First-principles data

the gas-phase dissociative ionization e⁻ + MgCl(OH) → Mg(OH)⁺ + Cl + 2 e⁻ was studied in CCSD(T)//ωB97X-D3(BJ) (remark: not checked against measurements), where its thermochemical onset at 0 K equals 12.19 eV.
Within r²SCAN+rVV10, HF adsorbate on a clean In0.5Ga0.5As(110) substrate (adsorbed as the whole molecule, 0.69 per square nanometre) (remark: the alloy is an ordered stand-in) is found to have a closest bonding distance of adsorbate F to surface In of 2.48 Å and a largest change in F-H bond length on adsorption of 0.045 Å.
Within PBE0-D3(BJ)//ωB97X-D3(BJ), the gas-phase dissociative electron attachment e⁻ + ZnH(OEt) → Zn(OEt)⁻ + H (remark: not checked against measurements) is found to have a thermochemical onset at 0 K of 1.68 eV.
Within r²SCAN+rVV10, a surface C atom (bonded to H and 3 C; level with the surface's top heavy atom; one of 16 alike) of diamond(111), with one H on each top C atom is found to have a C-H bond distance of 1.10 Å and a bonded C–C distance of 1.53 Å.
Within DFT (r2SCAN), an O atom (bonded to 1 In, 1 Ga and 1 Zn; 3.57 Å from the defect) at interstitial H (charge +1; as a hydroxyl; nearest metals Zn at 2.3 Å, In at 2.7 Å, In at 2.7 Å, In at 2.8 Å and Zn at 3.0 Å) in amorphous InGaZnO4 cooled from the melt at 3 K/ps (remark: such values missed their lab check; a learned potential made the glass) is found to have a ¹⁷O C_Q of 4.57 MHz and a η_Q of 0.44.
Within DD-r²SCAN, interstitial O in wurtzite GaN (space group P63mc) (net spin 1 μB at charge -1 and 0 μB at charge -2, in a metastable form at charge -2) (remark: one charge is never the lowest (negative U)) is found to have a transition level ε(2-/-) measured from the VBM of 2.82 eV and a transition level ε(2-/-) measured down from the CBM of 0.87 eV.
The reaction OH* + BuSH → SBu* + H2O (BuSH = butanethiol) on hydroxylated rutile SnO2(110), with 4.7 terminal OH and 4.7 bridging OH per nm² (1.29 nm² cell) was studied in optB88-vdW//r²SCAN+rVV10 (remark: r2SCAN+rVV10 missed its lab check on barriers; sensitive to the slab's thickness), where its energy barrier with respect to the adsorbed state equals 1.14 eV and its apparent barrier (transition state vs. separated reactants) equals 0.34 eV.
a free-standing (210) film of 12 cation layers cut from antipolar orthorhombic (Pbca) Hf0.5Zr0.5O2 (indexed on a 10.0 × 5.2 × 5.1 Å cell, Hf and Zr in alternate planes, bare) was studied in PBEsol on r²SCAN+rVV10 geometries (remark: not checked against measurements), where its γ_surf (mean of both faces) equals 1.58 J/m^2, its energy measured from that of the bulk P21/c monoclinic structure equals 343.5 meV per cation, its energy of the parent bulk crystal relative to the bulk monoclinic (P21/c) phase equals 41.1 meV per cation and its absolute vacuum-level difference between the two surfaces equals 0.17 eV.
Within r²SCAN+rVV10, the etch step (*O)(*Si)(*SiH)SiH + HCl(g) → (*Si)(*SiH)SiHCl + *OH (HCl breaking the Si-O back bond; O inserted in one of its back bonds) on silicon (100) surface in the 2×1 reconstruction with one hydrogen atom at each end of every dimer (1.18 nm² slab model) (remark: this method missed its lab check on barriers) is found to have a reaction barrier measured from the adsorbed initial state of 1.00 eV, an E(TS) − E(separated reactants) of 0.70 eV, an E_a,rev of 0.18 eV and an overall activation energy (maximum energy increase from any state to any subsequent state) of 1.00 eV.
An O atom (bonded to 4 In; 3.90 Å from the defect) at interstitial H (charge +1; as a hydroxyl; nearest metals In at 2.6 Å, In at 2.6 Å, In at 3.0 Å, In at 3.1 Å and In at 3.2 Å) in non-crystalline In–Ga–Zn oxide with [In]:[Ga]:[Zn] = 10:1:1 was studied in DFT (r2SCAN) (remark: such values missed their lab check; a learned potential made the glass; includes a lasting rearrangement of the glass), where its ¹⁷O C_Q equals -3.85 MHz and its η_Q equals 0.81.
Within DFT (r2SCAN), P substitution for W at the (114)[1-10] symmetric tilt GB in C11b-type WSi2 (area per solute atom of 0.82 nm²) (remark: not checked against measurements) is found to have a Rice-Wang ΔW_sep per solute, most favorable free-surface site on either side of the fracture (< 0 embrittling) of -2.70 eV, a Δ(2γ_int), solute at its most stable site on either fracture surface of -0.53 J/m^2 and an E(solute at its most stable site on either fracture surface) − E(solute substituted in bulk WSi2) of -5.24 eV.
Tetrakis(dimethylamido)hafnium adsorbed on a full inhibitor layer of 1,2,4-triazole (bound by triazole + NH2* → C2H2N3* + NH3; 3.4 per nm²) on a-Si3N4 with 4.3 NH2/nm² and 4.3 NH/nm² (slab cell with a surface area of 1.16 nm²) was studied in transition-state theory on r²SCAN+rVV10 (remark: not checked against measurements; one patch of a glass that a learned potential made; the slab has a lower form; with estimated vibrations), where its Arrhenius desorption activation energy of the intact molecule at 250 °C equals 1.12 eV, its log₁₀ of the Arrhenius prefactor for desorption of the intact molecule, in s⁻¹, at 250 °C equals 23.6, its decadic logarithm of the molecular desorption rate constant in s⁻¹ at 150 °C equals 10.3 and its decadic logarithm of the molecular desorption rate constant in s⁻¹ at 250 °C equals 12.9.